First-principles data

Al-terminated D0₂₃-ZrAl<sub>3</sub>(110) with adsorbed Al(N(CH<sub>3</sub>)<sub>2</sub>)I2 by rev-vdW-DF2 (remark: some starts fell apart, so it may be short-lived) => longest Al-I bond length within the adsorbate 2.74 Å